DFT results

formula & symmetry & case & functional & remark & result \\
\hline
wurtzite ZnO(10$\bar{1}$0) fluorinated to 11.9 F/nm² & - & F atom (in C5HF6O2; bonded to C; one of 6 alike) of reacted hexafluoroacetylacetone (enol) (split into C5HF6O2 (on Zn) and H (on O)), coverage 0.75 × 10¹⁴ cm⁻² & PBEsol ΔSCF on r2SCAN+rVV10 geometries & not checked against measurements; the surface is metastable, as it has a lower form; other products may be lower & core-level F 1s binding-energy shift relative to F bonded to C in gaseous Hhfac, a mean over 6 such atoms -0.65 eV \\
wurtzite gallium mononitride & P6$_3$mc & $\mathrm{Mg_{Ga}}$-$\mathrm{Cd_{Ga}}$ associate, charge 0, spin 1, about Cs symmetry, nucleus: N with 3 Ga at 1.95 to 1.96 Å and 1 Cd at 2.21 Å, 3.61 Å from the atom with the most spin & hybrid DFT (HSE06) & - & ¹⁴N principal hyperfine coupling constant (smallest in magnitude) -2.73 MHz; principal component of A(¹⁴N) with the second-largest magnitude -3.65 MHz; largest-magnitude principal value of the ¹⁴N hyperfine tensor 30.9 MHz; core polarisation term of the ¹⁴N isotropic HFCC -12.1 MHz \\
otherwise H-saturated Si(111) surface & - & band of the umbrella of GeH3 bonded to Si (2 modes per cell) at the reacting site after the step Ge2H6(g) → GeH3* + GeH3* (at two neighbouring top atoms (bare Si and bare Si)), 1.2 nm² supercell & DFT-PBEsol & not checked against measurements; the product may have lower forms & infrared intensity I$_⊥$ (per cell, field perpendicular to the surface plane) 110 km/mol \\
beta-Ga2O3 & C2/m & Ca on Ga's site next to Li on Ga's site, charge 0, spin 1/2, on the Ga site with 4 O at a mean 1.84 Å and the Ga site with 6 O at a mean 2.00 Å, about C1 symmetry, nucleus: Ga with 6 O at 1.92 to 2.18 Å, 2.18 Å from the atom with the most spin & r2SCAN on HSE06 geometries & the isotropic part lacks core polarization; in a test radical the isotropic part was over 25% off the all-electron value & isotropic hyperfine parameter a(⁶⁹Ga) -18.6 MHz; ⁶⁹Ga anisotropic hyperfine parameter b (A∥ = a + 2b) 0.69 MHz \\